Formula & Space group & System & Theory & Remark & Defect formation energy [eV] \\
\hline
Li2AuGe & F-43m & neutral Li vacancy (next to 4 Ge and 4 Li), 32-atom cell, from the pure elements & PBE & - & 0.92 \\
CaAuAs & P6_3/mmc & neutral missing Au atom (VAu), supercell size: 24 atoms, reference: pure elements & r²SCAN & doubtful & 0.58 \\
HfTi4N5 & R-3m & neutral Ti-on-Hf antisite, 40-atom cell, from the pure elements & PBE & doubtful: it includes the strain energy of another functional's geometry & -0.20 \\
MgGeTi2O6 & R3 & neutral Mg vacancy, 40-atom cell, from the pure elements & MACE-MPA-0 (machine-learned potential) & - & 2.49 \\
Ti2HfCN2 & I4/mmm & neutral antisite Hf on the Ti sublattice (HfTi), supercell size: 30 atoms, reference: pure elements & SCAN & doubtful: it includes the strain energy of another functional's geometry & -0.38 \\
TiMoS2Se2 & P-6m2 & neutral antisite S on the Mo sublattice (SMo), supercell size: 24 atoms, reference: pure elements & PBE+D3(BJ) & - & 4.40 \\
Na2Li2TeSe & R3m & neutral Se vacancy, 24-atom cell, from the pure elements & PBE+D3(BJ) & doubtful: it includes the strain energy of another functional's geometry & 3.88 \\
HfSeTe & - & neutral missing Te atom (VTe) in a sheet, supercell size: 48 atoms, reference: pure elements & r²SCAN & doubtful: it includes the strain energy of another functional's geometry & 2.47 \\
SnO & - & neutral O vacancy in a sheet, 36-atom cell, O-rich & PBEsol & - & 4.09 \\
HfZrSi2O8 & I-4 & neutral missing Zr atom (VZr), supercell size: 60 atoms, reference: pure elements & LDA & doubtful: it includes the strain energy of another functional's geometry & 17.36 \\
Pb2ZrTiO6 & I4mm & neutral interstitial Zr (Zr_i), supercell size: 30 atoms, reference: pure elements & r²SCAN & doubtful: it includes the strain energy of another functional's geometry & 0.59 \\
InBP2 & R3m & neutral interstitial P (P_i), supercell size: 28 atoms, reference: pure elements & PET-OMAD-S (machine-learned potential) & - & -0.14 \\
γ-TiAl & P4/mmm & neutral Ti-on-Al antisite, 32-atom cell, Ti-rich & r2SCAN+rVV10 & doubtful: it includes the strain energy of another functional's geometry & 0.26 \\
Ga2TeSe & P-6m2 & neutral H interstitial, 32-atom cell, from the pure elements & PET-OMat-S+D3(BJ) (machine-learned potential) & - & 1.13 \\
Hf4ZrN5 & I4/m & neutral missing N atom (VN) (next to 4 Hf and 2 Zr), supercell size: 30 atoms, reference: pure elements & PBEsol & - & 3.51 \\
LiMg6GaO8 & P4/mmm & neutral antisite Ga on the Mg sublattice (GaMg) (site 3 of 3), supercell size: 32 atoms, reference: pure elements & PBE & - & 4.01 \\